Simulation summary

intermetallic TiMn2Ga5 (001) (space group I4/mmm, #139); DFT-r2SCAN; specific surface energy 1.39 J m⁻²
barium manganese iron oxide BaMn2Fe4O11 (space group Cc, #9), (010)-oriented surface; r2SCAN+U; specific surface energy 1.56 J m⁻²
Ca(OH)2 (space group P21/c), (100) surface; r2SCAN+rVV10; specific surface energy 0.61 J m⁻² [experiment: Ca(OH)2 (P-3m1): mean surface energy 1.18 J/m² (296 K, total surface energy (enthalpy), heat of solution)]
copper tantalum fluoride CuTaF6 (space group P4_2/mcm, #132), (112)-oriented surface; r2SCAN+rVV10; specific surface energy 0.27 J m⁻²
intermetallic ReCo2 (311) (space group Fd-3m, #227); DFT-r2SCAN; specific surface energy 2.99 J m⁻²
manganese rhodium oxide MnRh2O4 (space group Fd-3m, #227), (211)-oriented surface; r2SCAN+U (remark: may be polar); specific surface energy 1.76 J m⁻²
φ-Al10Mn3 (0001); DFT-r2SCAN; specific surface energy 1.41 J m⁻²
AgCu2SbTe4 (102) (space group I-42m, #121); r2SCAN+rVV10; specific surface energy 0.40 J m⁻²
lithium cobalt sulfide LiCo5S8 (space group F-43m, #216), (100)-oriented surface; DFT-r2SCAN; specific surface energy 0.63 J m⁻²
intermetallic WIr2 (210) (space group Pnma, #62); DFT-r2SCAN; specific surface energy 3.37 J m⁻²
B2C3Ni2Th3 (001) (space group I4/mmm, #139), treated as non-magnetic; DFT-r2SCAN; specific surface energy 1.28 J m⁻²
Ag3FO4Se (210) (space group P-43m, #215); DFT-r2SCAN (remark: may be polar); specific surface energy 0.46 J m⁻²